DFT results

Task: estimate the PBEsol result for W3MoSe4Te2S2 in Pm (remark: doubtful: it includes the strain energy of another functional's geometry).
Answer: W3MoSe4Te4–W3MoSe4S4 mixing energy (Pm endmembers as reference) 16.12 meV/atom